Computed values

crystalline GaAs (F-43m) containing 6.25 Se_As impurities per hundred As sites (1.4×10²¹ cm⁻³), without spin-orbit coupling, periodic arrangement of neutral dopant atoms, undoped bulk r2SCAN cell dimensions by LAK on r2SCAN geometries (remark: not checked against measurements) -> L-valley offset from the conduction band edge in the undoped material 0.276 eV, Δ(EL − Ec) of the L conduction valley on doping 0.074 eV
SiGe:N (F-43m, N_N = 3.7×10²⁰ cm⁻³, 1.56% of Si sites), ordered alloy, periodically repeated neutral dopants, lattice constants fixed at the undoped r2SCAN values, no SOC by TASK on r2SCAN geometries (remark: not checked against measurements) -> L-valley offset from the conduction band edge in the undoped material 0.541 eV, Δ(EL − Ec) of the L conduction valley on doping 0.026 eV
SiGe:Sb (F-43m, N_Sb = 8.7×10²⁰ cm⁻³, 3.7% of Ge sites), ordered alloy, periodically repeated neutral dopants, lattice constants fixed at the undoped r2SCAN values, no SOC by LAK on r2SCAN geometries (remark: not checked against measurements) -> L-valley offset from the conduction band edge in the undoped material 0.451 eV, Δ(EL − Ec) of the L conduction valley on doping 0.012 eV
crystalline GaAs (F-43m) containing 6.25 Bi_As impurities per hundred As sites (1.4×10²¹ cm⁻³), without spin-orbit coupling, periodic arrangement of neutral dopant atoms, undoped bulk r2SCAN cell dimensions by LAK on r2SCAN geometries (remark: not checked against measurements) -> L-valley offset from the conduction band edge in the undoped material 0.276 eV, Δ(EL − Ec) of the L conduction valley on doping -0.010 eV
crystalline GaAs (F-43m) containing 6.25 Mg_Ga impurities per hundred Ga sites (1.4×10²¹ cm⁻³), without spin-orbit coupling, periodic arrangement of neutral dopant atoms, undoped bulk r2SCAN cell dimensions by TASK on r2SCAN geometries (remark: not checked against measurements) -> L-valley offset from the conduction band edge in the undoped material 0.340 eV, Δ(EL − Ec) of the L conduction valley on doping -0.048 eV
GaAs:Mg (F-43m, N_Mg = 6.9×10²⁰ cm⁻³, 3.12% of Ga sites), without spin-orbit coupling, periodic arrangement of neutral dopant atoms, undoped bulk r2SCAN cell dimensions by HSE06 on r2SCAN geometries (remark: not checked against measurements) -> L-valley offset from the conduction band edge in the undoped material 0.411 eV, Δ(EL − Ec) of the L conduction valley on doping 0.004 eV
SiGe:Bi (F-43m, N_Bi = 7.3×10²⁰ cm⁻³, 3.12% of Ge sites), ordered alloy, periodically repeated neutral dopants, lattice constants fixed at the undoped r2SCAN values, no SOC by HSE06 on r2SCAN geometries (remark: not checked against measurements) -> L-valley offset from the conduction band edge in the undoped material 0.427 eV, Δ(EL − Ec) of the L conduction valley on doping 0.046 eV
GaAs:Ge (F-43m, N_Ge = 6.9×10²⁰ cm⁻³, 3.12% of As sites), without spin-orbit coupling, periodic arrangement of neutral dopant atoms, undoped bulk r2SCAN cell dimensions by HSE06 on r2SCAN geometries (remark: not checked against measurements) -> L-valley offset from the conduction band edge in the undoped material 0.411 eV, Δ(EL − Ec) of the L conduction valley on doping -0.017 eV
SiGe:In (F-43m, N_In = 2.2×10²⁰ cm⁻³, 0.926% of Si sites), ordered alloy, periodically repeated neutral dopants, lattice constants fixed at the undoped r2SCAN values, no SOC by r2SCAN meta-GGA (remark: not checked against measurements) -> L-valley offset from the conduction band edge in the undoped material 0.421 eV, Δ(EL − Ec) of the L conduction valley on doping 0.003 eV
crystalline SiGe (F-43m) containing 6.25 In_Ge impurities per hundred Ge sites (1.5×10²¹ cm⁻³), ordered alloy, periodically repeated neutral dopants, lattice constants fixed at the undoped r2SCAN values, no SOC by TASK on r2SCAN geometries (remark: not checked against measurements) -> L-valley offset from the conduction band edge in the undoped material 0.541 eV
crystalline SiGe (F-43m) containing 6.25 P_Ge impurities per hundred Ge sites (1.5×10²¹ cm⁻³), ordered alloy, periodically repeated neutral dopants, lattice constants fixed at the undoped r2SCAN values, no SOC by r2SCAN meta-GGA (remark: not checked against measurements) -> L-valley offset from the conduction band edge in the undoped material 0.421 eV, Δ(EL − Ec) of the L conduction valley on doping -0.026 eV
GaAs:C (F-43m, N_C = 6.9×10²⁰ cm⁻³, 3.12% of As sites), without spin-orbit coupling, periodic arrangement of neutral dopant atoms, undoped bulk r2SCAN cell dimensions by r2SCAN meta-GGA (remark: not checked against measurements) -> L-valley offset from the conduction band edge in the undoped material 0.409 eV, Δ(EL − Ec) of the L conduction valley on doping 0.151 eV
GaAs:Se (F-43m, N_Se = 3.4×10²⁰ cm⁻³, 1.56% of As sites), without spin-orbit coupling, periodic arrangement of neutral dopant atoms, undoped bulk r2SCAN cell dimensions by TASK on r2SCAN geometries (remark: not checked against measurements) -> L-valley offset from the conduction band edge in the undoped material 0.338 eV, Δ(EL − Ec) of the L conduction valley on doping 0.026 eV
GaAs (F-43m) with Al on 6.25% of the Ga sites (1.4×10²¹ cm⁻³), periodic array of neutral dopants, at the undoped r2SCAN lattice, no spin-orbit coupling by HSE06 on r2SCAN geometries (remark: not checked against measurements) -> L-valley offset from the conduction band edge in the undoped material 0.414 eV, Δ(EL − Ec) of the L conduction valley on doping -0.030 eV
SiGe:In (F-43m, N_In = 3.7×10²⁰ cm⁻³, 1.56% of Ge sites), ordered alloy, periodically repeated neutral dopants, lattice constants fixed at the undoped r2SCAN values, no SOC by r2SCAN meta-GGA (remark: not checked against measurements) -> L-valley offset from the conduction band edge in the undoped material 0.421 eV, Δ(EL − Ec) of the L conduction valley on doping -0.003 eV
SiGe:Sn (F-43m, N_Sn = 7.3×10²⁰ cm⁻³, 3.12% of Si sites), ordered alloy, periodically repeated neutral dopants, lattice constants fixed at the undoped r2SCAN values, no SOC by HSE06 on r2SCAN geometries (remark: not checked against measurements) -> L-valley offset from the conduction band edge in the undoped material 0.427 eV, Δ(EL − Ec) of the L conduction valley on doping 0.019 eV
SiGe:B (F-43m, N_B = 3.7×10²⁰ cm⁻³, 1.56% of Si sites), ordered alloy, periodically repeated neutral dopants, lattice constants fixed at the undoped r2SCAN values, no SOC by r2SCAN meta-GGA (remark: not checked against measurements) -> L-valley offset from the conduction band edge in the undoped material 0.421 eV, Δ(EL − Ec) of the L conduction valley on doping -0.015 eV
SiGe:P (F-43m, N_P = 7.3×10²⁰ cm⁻³, 3.12% of Ge sites), ordered alloy, periodically repeated neutral dopants, lattice constants fixed at the undoped r2SCAN values, no SOC by LAK on r2SCAN geometries (remark: not checked against measurements) -> L-valley offset from the conduction band edge in the undoped material 0.451 eV, Δ(EL − Ec) of the L conduction valley on doping 0.009 eV
GaAs:Ge (F-43m, N_Ge = 3.4×10²⁰ cm⁻³, 1.56% of Ga sites), without spin-orbit coupling, periodic arrangement of neutral dopant atoms, undoped bulk r2SCAN cell dimensions by LAK on r2SCAN geometries (remark: not checked against measurements) -> L-valley offset from the conduction band edge in the undoped material 0.271 eV
crystalline SiGe (F-43m) containing 6.25 Ga_Ge impurities per hundred Ge sites (1.5×10²¹ cm⁻³), ordered alloy, periodically repeated neutral dopants, lattice constants fixed at the undoped r2SCAN values, no SOC by r2SCAN meta-GGA (remark: not checked against measurements) -> L-valley offset from the conduction band edge in the undoped material 0.421 eV, Δ(EL − Ec) of the L conduction valley on doping 0.029 eV
crystalline GaAs (F-43m) containing 6.25 Ge_Ga impurities per hundred Ga sites (1.4×10²¹ cm⁻³), without spin-orbit coupling, periodic arrangement of neutral dopant atoms, undoped bulk r2SCAN cell dimensions by LAK on r2SCAN geometries (remark: not checked against measurements) -> L-valley offset from the conduction band edge in the undoped material 0.276 eV, Δ(EL − Ec) of the L conduction valley on doping 0.124 eV
SiGe:In (F-43m, N_In = 7.3×10²⁰ cm⁻³, 3.12% of Ge sites), ordered alloy, periodically repeated neutral dopants, lattice constants fixed at the undoped r2SCAN values, no SOC by r2SCAN meta-GGA (remark: not checked against measurements) -> L-valley offset from the conduction band edge in the undoped material 0.421 eV, Δ(EL − Ec) of the L conduction valley on doping 0.017 eV
SiGe (F-43m) with Bi on 3.12% of the Si sites (7.3×10²⁰ cm⁻³), ordered alloy, periodic array of neutral dopants, at the undoped r2SCAN lattice, no spin-orbit coupling by TASK on r2SCAN geometries (remark: not checked against measurements) -> L-valley offset from the conduction band edge in the undoped material 0.541 eV, Δ(EL − Ec) of the L conduction valley on doping 0.017 eV
GaAs:Te (F-43m, N_Te = 8.1×10²⁰ cm⁻³, 3.7% of As sites), without spin-orbit coupling, periodic arrangement of neutral dopant atoms, undoped bulk r2SCAN cell dimensions by r2SCAN meta-GGA (remark: not checked against measurements) -> L-valley offset from the conduction band edge in the undoped material 0.410 eV, Δ(EL − Ec) of the L conduction valley on doping -0.025 eV